Computed values

amorphous indium zinc oxide with an atomic In:Zn ratio of 2:1, O atom (bonded to 4 In; 3.61 Å from the defect) at an O vacancy (charge +2; the missing O was bonded to 3 In and 1 Zn; nearest metals In at 2.3 Å, In at 2.5 Å, In at 2.6 Å, In at 2.8 Å and Zn at 2.9 Å); r²SCAN (remark: not checked against measurements; a learned potential made the glass; includes a lasting rearrangement of the glass; without the cell's charged background, about 0.2 eV higher per unit of positive charge; with the core hole its sign may differ); initial-state contribution to the O 1s binding energy shift from the average over O atoms in the defect-free film: 0.29 eV; initial-state oxygen 1s core-electron binding energy minus that of the same atom without the defect: -0.19 eV
Ga₂O₃ with an amorphous structure, O atom (bonded to 3 Ga; 2.57 Å from the defect) at interstitial H (charge -1; as a hydroxyl; nearest metals Ga at 2.5 Å, Ga at 2.6 Å, Ga at 2.9 Å, Ga at 3.2 Å and Ga at 3.2 Å); r²SCAN (remark: not checked against measurements; a learned potential made the glass; it may ionize in a larger cell; metals trap two of the electrons; without the cell's charged background, about 0.2 eV higher per unit of positive charge; with the core hole its sign may differ); initial-state contribution to the O 1s binding energy shift from the average over O atoms in the defect-free film: -0.54 eV; initial-state oxygen 1s core-electron binding energy minus that of the same atom without the defect: -0.59 eV
amorphous indium gallium oxide with an atomic In:Ga ratio of 2:1, O atom (bonded to 2 In and 1 Ga; 2.45 Å from the defect) at interstitial H (charge -1; as H on metal; nearest metals In at 1.9 Å, In at 2.3 Å, Ga at 3.0 Å, Ga at 3.1 Å and In at 3.2 Å); r²SCAN (remark: not checked against measurements; a learned potential made the glass; usually not the lowest form at this charge; without the cell's charged background, about 0.2 eV higher per unit of positive charge; with the core hole its sign may differ); initial-state contribution to the O 1s binding energy shift from the average over O atoms in the defect-free film: -0.36 eV; initial-state oxygen 1s core-electron binding energy minus that of the same atom without the defect: -0.41 eV
amorphous Ga-Zn oxide (Ga:Zn = 2:1), O atom (bonded to 2 Ga and 1 Zn; 2.62 Å from the defect) at interstitial H (charge -1; as H on metal; nearest metals Zn at 1.7 Å, Ga at 1.7 Å, Ga at 3.2 Å, Ga at 3.3 Å and Ga at 3.4 Å); r²SCAN (remark: not checked against measurements; a learned potential made the glass; usually not the lowest form at this charge; includes a lasting rearrangement of the glass; without the cell's charged background, about 0.2 eV higher per unit of positive charge; with the core hole its sign may differ); initial-state contribution to the O 1s binding energy shift from the average over O atoms in the defect-free film: -0.41 eV; initial-state oxygen 1s core-electron binding energy minus that of the same atom without the defect: -0.38 eV
amorphous In-Ga-Zn oxide (In:Ga:Zn = 2:1:3), O atom (bonded to 1 In and 3 Zn; to 1 In and 2 Zn without the defect; 2.76 Å from the defect) at an O vacancy holding one H (charge +1; as H on metal; the missing O was bonded to 1 In, 1 Ga and 2 Zn; nearest metals Zn at 1.8 Å, Zn at 1.9 Å, In at 2.2 Å, Ga at 2.3 Å and Zn at 3.4 Å); r²SCAN (remark: not checked against measurements; a learned potential made the glass; without the cell's charged background, about 0.2 eV higher per unit of positive charge; with the core hole its sign may differ); initial-state contribution to the O 1s binding energy shift from the average over O atoms in the defect-free film: -0.44 eV; initial-state oxygen 1s core-electron binding energy minus that of the same atom without the defect: 0.34 eV
non-crystalline In–Ga–Zn oxide with [In]:[Ga]:[Zn] = 1:2:1, O atom (bonded to 1 In, 2 Ga and 1 Zn; 3.22 Å from the defect) at an O vacancy holding one H (charge +1; as H on metal; the missing O was bonded to 1 In and 2 Ga; nearest metals Ga at 1.7 Å, In at 2.7 Å, Ga at 2.9 Å, Ga at 3.0 Å and Zn at 3.1 Å); r²SCAN (remark: not checked against measurements; a learned potential made the glass; without the cell's charged background, about 0.2 eV higher per unit of positive charge; with the core hole its sign may differ); initial-state contribution to the O 1s binding energy shift from the average over O atoms in the defect-free film: 0.71 eV; initial-state oxygen 1s core-electron binding energy minus that of the same atom without the defect: -0.09 eV
non-crystalline In–Ga–Zn oxide with [In]:[Ga]:[Zn] = 2:1:2, O atom (bonded to 2 In and 2 Zn; to 2 In, 1 Ga and 1 Zn without the defect; 3.04 Å from the defect) at an O vacancy holding one H (charge +1; as H on metal; the missing O was bonded to 2 Ga and 1 Zn; nearest metals Ga at 1.7 Å, Zn at 2.1 Å, Ga at 2.8 Å, Zn at 2.9 Å and In at 3.4 Å); r²SCAN (remark: not checked against measurements; a learned potential made the glass; includes a lasting rearrangement of the glass; without the cell's charged background, about 0.2 eV higher per unit of positive charge; with the core hole its sign may differ); initial-state contribution to the O 1s binding energy shift from the average over O atoms in the defect-free film: -0.44 eV; initial-state oxygen 1s core-electron binding energy minus that of the same atom without the defect: -0.26 eV
non-crystalline In–Ga–Zn oxide with [In]:[Ga]:[Zn] = 3:1:1, O vacancy (charge +2); r²SCAN (remark: not checked against measurements; a learned potential made the glass; without the cell's charged background, about 0.2 eV higher per unit of positive charge; with the core hole its sign may differ; some sites aren't minima in HSE06; some sites include a lasting rearrangement of the glass); average over 34 defect sites of the mean initial-state O 1s core-level binding-energy shift of O atoms within 4 Å of the defect, relative to the same atoms without the defect: 0.21 eV; initial-state O 1s binding energy shift (averaged over O atoms within 4 Å of the defect, relative to the same atoms in the defect-free structure, minimum of 34 sites): -0.02 eV; ΔBE(O 1s) (initial state, with defect minus without for the same atoms, mean over O at r ≤ 4 Å from the defect, max over 34 sites): 0.42 eV
amorphous indium gallium oxide with an atomic In:Ga ratio of 1:2, O atom (bonded to 2 In and 1 Ga; 3.54 Å from the defect) at interstitial H (charge +1; as a hydroxyl; nearest metals Ga at 2.3 Å, Ga at 2.7 Å, In at 2.7 Å, Ga at 2.8 Å and Ga at 2.9 Å); r²SCAN (remark: not checked against measurements; a learned potential made the glass; includes a lasting rearrangement of the glass; without the cell's charged background, about 0.2 eV higher per unit of positive charge; with the core hole its sign may differ); initial-state contribution to the O 1s binding energy shift from the average over O atoms in the defect-free film: 0.08 eV; initial-state oxygen 1s core-electron binding energy minus that of the same atom without the defect: 0.20 eV
amorphous gallium zinc oxide with an atomic Ga:Zn ratio of 1:2, O atom (bonded to 1 Ga and 3 Zn; 3.40 Å from the defect) at an O vacancy (charge +2; the missing O was bonded to 1 Ga and 3 Zn; nearest metals Zn at 2.1 Å, Ga at 2.3 Å, Zn at 2.5 Å, Zn at 2.7 Å and Zn at 2.9 Å); r²SCAN (remark: not checked against measurements; a learned potential made the glass; includes a lasting rearrangement of the glass; without the cell's charged background, about 0.2 eV higher per unit of positive charge; with the core hole its sign may differ); initial-state contribution to the O 1s binding energy shift from the average over O atoms in the defect-free film: 0.32 eV; initial-state oxygen 1s core-electron binding energy minus that of the same atom without the defect: 0.03 eV
amorphous indium zinc oxide with an atomic In:Zn ratio of 1:2, O atom (bonded to 1 In and 3 Zn; 2.79 Å from the defect) at an O vacancy (charge +2; the missing O was bonded to 1 In and 3 Zn; nearest metals Zn at 1.6 Å, Zn at 2.2 Å, Zn at 2.2 Å, In at 3.2 Å and In at 3.3 Å); r²SCAN (remark: not checked against measurements; a learned potential made the glass; includes a lasting rearrangement of the glass; without the cell's charged background, about 0.2 eV higher per unit of positive charge; with the core hole its sign may differ); initial-state contribution to the O 1s binding energy shift from the average over O atoms in the defect-free film: 0.34 eV; initial-state oxygen 1s core-electron binding energy minus that of the same atom without the defect: 0.39 eV
amorphous indium zinc oxide with an atomic In:Zn ratio of 1:3, O atom (bonded to 1 In and 3 Zn; to 1 In and 2 Zn without the defect; 2.77 Å from the defect) at an O vacancy holding one H (charge -1; as H on metal; the missing O was bonded to 1 In and 3 Zn; nearest metals Zn at 1.9 Å, Zn at 2.1 Å, Zn at 2.1 Å, In at 2.2 Å and Zn at 3.1 Å); r²SCAN (remark: not checked against measurements; a learned potential made the glass; it may ionize in a larger cell; metals trap two of the electrons, and in HSE06 such forms are almost never as stable as charge +1; without the cell's charged background, about 0.2 eV higher per unit of positive charge; with the core hole its sign may differ); initial-state contribution to the O 1s binding energy shift from the average over O atoms in the defect-free film: 0.09 eV; initial-state oxygen 1s core-electron binding energy minus that of the same atom without the defect: 0.58 eV